Computed values

crystal	space group	system	theory	remark	volume [Å³/atom]
tantalum platinum silicide (TaPtSi)	Pnma	+1.5% (001) biaxial strain	r²SCAN	-	15.3
Fe-Ir-Co compound Fe₃Ir₃Co₈	Cmmm	uniaxially strained by -3% along [010]	r²SCAN	doubtful	11.9